DFT results

crystal  space group  case  functional  remark  result
O_i near SiO2/4H-SiC on the polar (0001) and (0001̄) faces (model 3)  -  Si-face (0001) 4H-SiC/a-SiO2 interface 1, 2.8 Å on the SiO2 side, bonded to 2 Si in the 0 state and to 2 Si in the -2 state  HISS  one site in one model; shallow levels aren't counted; the defect moves or rebonds away from this site  stable charge state at the VBM of 4H-SiC 0.00 e; equilibrium charge state at E_F = E_C in 4H-SiC -2 e
wurtzite gallium(III) nitride  P6_3mc, hexagonal  substitutional Ta on the Ga site, charge +1, spin 1/2, about Cs symmetry, nucleus: Ga with 4 N at 1.94 to 1.98 Å, 3.31 Å from the atom with the most spin  HSE06  the isotropic part lacks core polarization  ⁶⁹Ga A-tensor eigenvalue of least magnitude 126 MHz; gallium-69 hyperfine parameter along the principal axis of second-strongest coupling 126 MHz; ⁶⁹Ga principal hyperfine coupling constant (largest in magnitude) 144 MHz
shorted FeCAP made of (001)-oriented Pca21 Hf0.5Zr0.5O2 and (111)-oriented, titanium-terminated TiN electrodes  -  8 cation planes thick, ordered alloy, rock-salt TiN strained to fit the film, single domain, polarization counted from cubic fluorite, with Ga in place of all the outermost cations and 1/2 O removed for each outermost cation at its top interface, polarized away from the top interface  LDA on r2SCAN+rVV10 geometries  the same calculation in HSE06 missed its lab check; an interface reacted; the film became distorted at an interface  electron SBH at the interface on the tail side of the polarization vector 1.92 eV; n-type Schottky barrier with polarisation pointing towards the interface 0.24 eV; hole Schottky barrier height with polarization pointing away from the interface 2.10 eV; hole barrier height for polarization directed toward the interface 3.77 eV
aqueous cleavage of the Ga-O bond of Ga(OH)2(H2O)-OSn(OH)3 (a cluster model of an oxide of In, Ga, Zn or Sn, such as IGZO or ITO) by oxalic acid  -  3 additional explicit waters, etchant concentration 1 mol/L, via initial coordination of the entering group to the metal  ωB97M-V/C-PCM//B3LYP-D4  this method missed its lab check; the metal has fewer neighbors than in many solids, so may react far more easily than its film; the metal may hold too few waters; ωB97M-V's barriers on metals are below measured ones; forms with a further bridge, which can be much lower, were left out  ΔG‡ at 25 °C (maximum rise in G from the reactants or any prior minimum) 52.0 kJ/mol; decadic logarithm of the Eyring–Polanyi rate per bond in s⁻¹ at 25 °C with etchant at 1 mol dm⁻³ 3.7
clean m-ZrO2(-111)  -  ligand transfer O* + TiF4 → O-TiF3* + F*, which hands F to a top Zr atom (originally bonded to 6 O), A = 1.33 nm² per surface cell  rev-vdW-DF2//r2SCAN+rVV10  not checked against measurements; the ligand ends on another atom  reaction energy relative to the separated reactants, at the most favorable site found -2.55 eV
gaseous NbF4(NHtBu)  -  name: (tert-butylamido)tetrafluoroniobium  ωB97M-V//ωB97X-D3(BJ)  not checked against measurements  vertical ionization energy 10.11 eV; electron affinity at the fixed neutral geometry 1.15 eV; adiabatic EA 1.75 eV; vertical photodetachment energy of the anion 2.29 eV
amorphous InGaO_x (In/Ga = 2/1)  -  O atom (bonded to 3 In and 1 Ga; to 2 In and 1 Ga without the defect; 2.71 Å from the defect) at an O vacancy with one H 2.6 Å away (charge -1; as H on metal; the missing O was bonded to 3 In and 1 Ga; the metals nearest to the vacant site are In at 1.7 Å, Ga at 2.2 Å, In at 2.2 Å, Ga at 2.5 Å and Ga at 3.5 Å)  r2SCAN  such values missed their lab check; a learned potential made the glass; metals trap two of the electrons, and in HSE06 such forms are almost never as stable as charge +1; the sign means little, as η is near 1  ¹⁷O QCC (C_Q) 1.99 MHz; asymmetry parameter of the nuclear quadrupole interaction 0.93
rutile GeO2  P42/mnm  interstitial B, charge +3, no free-carrier scattering, 1e20 defects/cm³, averaged over directions  r2SCAN + T-matrix and Boltzmann transport  this method missed its lab check on dopants that give free carriers; the defect's scattering is probably a little low  k_L (T = 300 K, boundary scattering length 20 nm) 12.0 W m⁻¹ K⁻¹; k_L (T = 300 K, boundary scattering length 100 nm) 19.5 W m⁻¹ K⁻¹; k_L (T = 300 K, boundary scattering length 1000 nm) 29.1 W m⁻¹ K⁻¹
Ru  Fm-3m  Cd on Ru's site at the coherent twin boundary on (111)  r2SCAN  -  Bader charge on Cd at the site closest to the fault plane 0.26 e; nearest-neighbor distance of Cd on the site nearest the fault plane 2.716 Å; cadmium Bader net charge away from the fault (bulk-like site) 0.25 e; d_NN(Cd) far from the fault 2.762 Å; ΔV_rel at a site remote from the fault plane 5.6 Å³
diamond cubic elemental silicon  -  Te on a lattice site next to Te on a lattice site, energetically preferred configuration in each charge state  r2SCAN  -  (+/2+) double donor level above the valence band 0.47 eV; rate of change with pressure of E_T − E_V for the (+2/+1) level -11 meV/GPa; d[E_C − ε(+2/+1)]/dP -7 meV/GPa
hydroxyl-covered (0001) face of alpha-Al2O3 with 15.3 bridged OH groups/nm²  -  band of the symmetric Ru-C stretch of CH bonded to two C and Ru (one mode per cell) at the reacting site after the step O-H* + RuCp2 → O-Ru(C5H5)* + CpH, A_cell = 1.4 nm²  rev-vdW-DF2  such values missed their lab check in r2SCAN+rVV10; the product may have lower forms; less sure, as it couples to atoms that were held  harmonic normal-mode frequency 422 1/cm
surface step Al(CH3)3(ads) → Al(CH3)2(ads) + CH3(ads) on Al/Ni-terminated NiAl(110) with a preadsorbed Cp coverage of 3.7 nm⁻²  -  lateral cell area: 1.64 nm²  harmonic transition-state theory on optB88-vdW//rev-vdW-DF2  the same calculation in rev-vdW-DF2 missed its lab check on clean surfaces' barriers; an adsorbed state may be short-lived; the barrier may be too high, as the path starts above the reactants' lowest state; the saddle has no imaginary mode on a rigid slab; the saddle is mainly another motion than the bond's breaking  log10 of the reverse rate constant in s⁻¹ at 300 °C, per site at unit coverages 3.6
wurtzite AlN  P63mc  Mg on Al's site next to Zr on Al's site, charge +1, spin 1/2, about Cs symmetry, nucleus: Mg with 4 N at 1.99 to 2.18 Å, part of the defect, 2.18 Å from the atom with the most spin  r2SCAN on HSE06 geometries  -  magnesium-25 quadrupole coupling constant eQV_zz/h 17.0 MHz; ∫(ρ↑ − ρ↓) dV over the atom's Voronoi cell 0.024 electrons
Al(N(CH3)2)3 adsorbed on Al-terminated θ-CuAl2(001) precovered with 3.8 N(CH3)2 per nm²  -  lateral cell area: 1.83 nm²  rev-vdW-DF2  the surface itself rearranges; the layer rearranges into a higher form than its reference, and a lower one may exist  shortest bond from adsorbate Al to surface Al 2.59 Å; minimum adsorbate–surface N–Al distance 2.03 Å; r_max(Al–N), adsorbate-internal bonds 1.95 Å; r_max(C–N), adsorbate-internal bonds 1.48 Å
CHCHO* + O* → CHCO* + OH* step on the (100) surface of Rh  -  -  optB88-vdW//rev-vdW-DF2  not checked against measurements  reaction energy for separately adsorbed reactants and products -0.13 eV
RuAl(110)/Pca2_1-Hf0.5Zr0.5O2(001)/RuAl(110) heterostructure under short-circuit boundary conditions  -  monodomain ordered-alloy ferroelectric 8 cation layers thick, CsCl-type RuAl constrained to its in-plane lattice, abrupt interfaces, polarization with respect to Fm-3m fluorite  PBEsol on r2SCAN+rVV10 geometries  the same calculation in r2SCAN+rVV10 missed its lab check; includes any change in the interface's bonding  Δφ_Bn on switching P from pointing toward the electrode to pointing away from it -0.05 eV